MS2 gives alpha-FeSi2 a mean density of states in a window of roughly ±0.2 eV centred on E_F of 0.392 states/eV per atom and a mean carrier speed at the Fermi energy of 2.616 10⁵ m/s. BLYP gives Mg1 Pd2 Sr1 in No. 166 a mean density of states in a window of roughly ±0.2 eV centred on E_F of 0.443 states/eV per atom and a mean carrier speed at the Fermi energy of 5.470 10⁵ m/s. PBEsol gives MgMoAu2 in P4/mmm a mean density of states in a window of roughly ±0.2 eV centred on E_F of 0.503 states/eV per atom, a mean carrier speed at the Fermi energy of 5.584 10⁵ m/s, a shear modulus (VRH average) of 49.50 GPa, an E_Hill of 133.9 GPa, a second-order elastic constant C11 of 202.6 GPa and a second-order elastic constant C12 of 97.60 GPa. r2SCAN gives Si2CGe in P-4m2 (at 10 GPa) a mean density of states in a window of roughly ±0.2 eV centred on E_F of 0.158 states/eV per atom, a mean carrier speed at the Fermi energy of 4.940 10⁵ m/s, an intraband plasma frequency ω_p (isotropic average) of 2.773 eV, an intraband plasma frequency ω_p (E ∥ ab) of 2.965 eV, an intraband plasma energy for polarisation parallel to the c axis of 2.343 eV and a ρ_0λ averaged over transport directions of 36.69 10⁻¹⁶ Ω m².